Calculations on Zn(C2H5) adsorbed on Ru(0001) precovered with 11.8 O per nm² (1.02 nm² cell) with rev-vdW-DF2 yield a smallest bond length between Zn of the adsorbate and Ru of the surface of 2.70 angstrom, an intramolecular Zn–C bond length of the adsorbed species of 1.95 angstrom, an intramolecular C–H bond length of the adsorbed species of 1.10 angstrom and an intra-adsorbate C–C bond length of 1.53 angstrom.